DFT results

With LAK on r2SCAN geometries, we obtain for an O atom (neighbours Ga at 1.85 Å (which has 3 O), Ga at 1.93 Å (4 O), Ga at 2.04 Å (5 O); 2.67 Å from the defect) at an O vacancy (charge +1; the missing O was bonded to 3 Ga; nearest metals Ga at 1.7 Å, Ga at 1.8 Å, Ga at 2.3 Å, Ga at 2.7 Å and Ga at 3.4 Å) in amorphous In-Ga-O with In:Ga = 1:5 (remark: not checked against measurements; a learned potential made the glass; the structure isn't a minimum in HSE06; this form is never the stable one in HSE06) a ¹⁷O isotropic hyperfine coupling constant of -64.9 MHz, a principal ¹⁷O hyperfine coupling constant of smallest magnitude of -48.5 MHz, a ¹⁷O HFC tensor principal value of intermediate magnitude of -49.2 MHz and a ¹⁷O hyperfine tensor eigenvalue of greatest magnitude of -97.1 MHz.

Calculations on an O atom (neighbours Ga at 1.91 Å (which has 3 O), Ga at 1.99 Å (5 O), Zn at 2.04 Å (4 O), Zn at 2.09 Å (4 O); 2.94 Å from the defect) at an O vacancy (charge +1; the missing O was bonded to 2 Ga and 1 Zn; nearest metals Ga at 1.8 Å, Zn at 2.0 Å, Ga at 2.6 Å, Ga at 3.0 Å and Zn at 3.5 Å) in InGaZnO4 quenched into the amorphous state at 3 K ps⁻¹ with LAK on r2SCAN geometries (remark: not checked against measurements; a learned potential made the glass; this form is never the stable one in HSE06) yield a ¹⁷O isotropic hyperfine coupling constant of -48.7 MHz, a principal ¹⁷O hyperfine coupling constant of smallest magnitude of -40.0 MHz, a ¹⁷O HFC tensor principal value of intermediate magnitude of -40.4 MHz and a ¹⁷O hyperfine tensor eigenvalue of greatest magnitude of -65.6 MHz.

Calculations on an O atom (neighbours Ga at 1.88 Å (which has 5 O), Ga at 1.90 Å (5 O), Ga at 1.95 Å (5 O); H at 2.21 Å; 2.21 Å from the defect) at interstitial H (charge 0; as H on metal; nearest metals Ga at 1.8 Å, Ga at 2.5 Å, Ga at 2.5 Å, Ga at 2.8 Å and Ga at 3.0 Å) in amorphous-phase Ga2O3 with HSE06 on r2SCAN geometries (remark: a learned potential made the glass; this form is never the stable one in HSE06) yield a ¹⁷O isotropic hyperfine coupling constant of -42.9 MHz, a principal ¹⁷O hyperfine coupling constant of smallest magnitude of -32.0 MHz, a ¹⁷O HFC tensor principal value of intermediate magnitude of -32.4 MHz and a ¹⁷O hyperfine tensor eigenvalue of greatest magnitude of -64.3 MHz.

With LAK on r2SCAN geometries, we obtain for an O atom (neighbours Ga at 1.86 Å (which has 4 O), Ga at 1.91 Å (3 O), Ga at 1.92 Å (4 O); 3.04 Å from the defect) at an O vacancy (charge +1; the missing O was bonded to 1 Ga and 3 Zn; nearest metals Ga at 1.8 Å, Zn at 2.1 Å, Zn at 2.7 Å, Ga at 2.8 Å and Zn at 3.1 Å) in amorphous Ga-Zn oxide (Ga:Zn = 1:1) (remark: not checked against measurements; a learned potential made the glass; this form is never the stable one in HSE06) a ¹⁷O isotropic hyperfine coupling constant of -68.6 MHz, a principal ¹⁷O hyperfine coupling constant of smallest magnitude of -60.9 MHz, a ¹⁷O HFC tensor principal value of intermediate magnitude of -61.0 MHz and a ¹⁷O hyperfine tensor eigenvalue of greatest magnitude of -84.0 MHz.

Calculations on an O atom (neighbours Zn at 1.97 Å (which has 4 O), Zn at 2.00 Å (4 O), In at 2.14 Å (4 O), In at 2.21 Å (6 O); 3.53 Å from the defect) at an O vacancy holding one H (charge 0; as H on metal; the missing O was bonded to 2 In, 1 Ga and 1 Zn; nearest metals In at 1.7 Å, Zn at 1.9 Å, Ga at 2.5 Å, In at 2.7 Å and Zn at 3.9 Å) in a-In–Ga–Zn–O with cation ratio In:Ga:Zn = 1:2:1 with HSE06 on r2SCAN geometries (remark: not checked against measurements; a learned potential made the glass; this form is never the stable one in HSE06) yield a ¹⁷O isotropic hyperfine coupling constant of -30.3 MHz, a principal ¹⁷O hyperfine coupling constant of smallest magnitude of -24.7 MHz, a ¹⁷O HFC tensor principal value of intermediate magnitude of -24.9 MHz and a ¹⁷O hyperfine tensor eigenvalue of greatest magnitude of -41.4 MHz.

With LAK on r2SCAN geometries, we obtain for an O atom (neighbours Ga at 1.84 Å (which has 4 O), Zn at 1.86 Å (3 O), In at 2.14 Å (5 O); 2.74 Å from the defect) at an O vacancy (charge +1; the missing O was bonded to 1 In and 3 Zn; nearest metals Zn at 1.7 Å, Zn at 1.7 Å, Zn at 1.9 Å, In at 2.4 Å and Ga at 3.6 Å) in a-In–Ga–Zn–O with cation ratio In:Ga:Zn = 1:1:4 (remark: not checked against measurements; a learned potential made the glass; this form is never the stable one in HSE06) a ¹⁷O isotropic hyperfine coupling constant of -31.1 MHz, a principal ¹⁷O hyperfine coupling constant of smallest magnitude of -21.6 MHz, a ¹⁷O HFC tensor principal value of intermediate magnitude of -21.7 MHz and a ¹⁷O hyperfine tensor eigenvalue of greatest magnitude of -49.8 MHz.

With HSE06 on r2SCAN geometries, we obtain for an O atom (neighbours Zn at 1.97 Å (which has 4 O), Zn at 1.99 Å (4 O), Zn at 2.00 Å (4 O), Zn at 2.17 Å (5 O); 2.41 Å from the defect) at interstitial H (charge 0; as H on metal; nearest metals Zn at 1.8 Å, Zn at 1.8 Å, Zn at 2.4 Å, Zn at 3.0 Å and Zn at 3.1 Å) in amorphous In-Zn-O with In:Zn = 1:3 (remark: a learned potential made the glass; the structure isn't a minimum in HSE06; this form is never the stable one in HSE06) a ¹⁷O isotropic hyperfine coupling constant of -25.9 MHz, a principal ¹⁷O hyperfine coupling constant of smallest magnitude of 6.5 MHz, a ¹⁷O HFC tensor principal value of intermediate magnitude of 6.9 MHz and a ¹⁷O hyperfine tensor eigenvalue of greatest magnitude of -91.1 MHz.

With DFT (r2SCAN), we obtain for an O atom (neighbours Ga at 1.88 Å (which has 4 O), Ga at 1.88 Å (4 O), In at 2.16 Å (5 O); 2.19 Å from the defect) at an O vacancy (charge +1; the missing O was bonded to 1 In and 2 Ga; nearest metals Ga at 1.8 Å, Ga at 1.9 Å, In at 2.2 Å, Ga at 3.0 Å and Ga at 3.2 Å) in a-In–Ga–Zn–O with cation ratio In:Ga:Zn = 1:4:1 (remark: not checked against measurements; a learned potential made the glass; this form is never the stable one in HSE06) a ¹⁷O isotropic hyperfine coupling constant of -68.0 MHz, a principal ¹⁷O hyperfine coupling constant of smallest magnitude of -48.0 MHz, a ¹⁷O HFC tensor principal value of intermediate magnitude of -49.0 MHz and a ¹⁷O hyperfine tensor eigenvalue of greatest magnitude of -107 MHz.

With DFT (r2SCAN), we obtain for an O atom (neighbours Ga at 1.87 Å (which has 4 O), Zn at 1.97 Å (4 O), In at 2.08 Å (4 O), Zn at 2.37 Å (5 O); 5.29 Å from the defect) at an O vacancy holding one H (charge 0; as H on metal; the missing O was bonded to 2 Ga and 1 Zn; nearest metals Ga at 1.9 Å, Zn at 1.9 Å, Ga at 2.5 Å, Ga at 3.2 Å and In at 3.4 Å) in a-In–Ga–Zn–O with cation ratio In:Ga:Zn = 1:3:2 (remark: not checked against measurements; a learned potential made the glass; this form is never the stable one in HSE06) a ¹⁷O isotropic hyperfine coupling constant of -67.4 MHz, a principal ¹⁷O hyperfine coupling constant of smallest magnitude of -53.4 MHz, a ¹⁷O HFC tensor principal value of intermediate magnitude of -53.9 MHz and a ¹⁷O hyperfine tensor eigenvalue of greatest magnitude of -95.0 MHz.

Calculations on an O atom (neighbours Zn at 1.87 Å (which has 5 O), Zn at 1.89 Å (4 O), Zn at 1.93 Å (4 O); 2.31 Å from the defect) at interstitial H (charge 0; as H on metal; nearest metals Zn at 1.8 Å, Zn at 1.9 Å, Zn at 2.8 Å, Zn at 3.1 Å and Ga at 3.3 Å) in amorphous Ga-Zn-O with Ga:Zn = 2:1 with DFT (r2SCAN) (remark: a learned potential made the glass; this form is never the stable one in HSE06) yield a ¹⁷O isotropic hyperfine coupling constant of -62.0 MHz, a principal ¹⁷O hyperfine coupling constant of smallest magnitude of -26.0 MHz, a ¹⁷O HFC tensor principal value of intermediate magnitude of -27.0 MHz and a ¹⁷O hyperfine tensor eigenvalue of greatest magnitude of -131 MHz.

Calculations on an O atom (neighbours Zn at 1.81 Å (which has 3 O), Zn at 1.97 Å (4 O), In at 2.08 Å (4 O); 3.97 Å from the defect) at an O vacancy holding one H (charge 0; as H on metal; the missing O was bonded to 3 In and 1 Zn; nearest metals Zn at 1.9 Å, In at 2.2 Å, In at 2.8 Å, In at 3.4 Å and Zn at 3.8 Å) in amorphous In-Ga-Zn oxide (In:Ga:Zn = 1:1:2) with HSE06 on r2SCAN geometries (remark: not checked against measurements; a learned potential made the glass; this form is never the stable one in HSE06) yield a ¹⁷O isotropic hyperfine coupling constant of -50.6 MHz, a principal ¹⁷O hyperfine coupling constant of smallest magnitude of -28.2 MHz, a ¹⁷O HFC tensor principal value of intermediate magnitude of -28.8 MHz and a ¹⁷O hyperfine tensor eigenvalue of greatest magnitude of -94.8 MHz.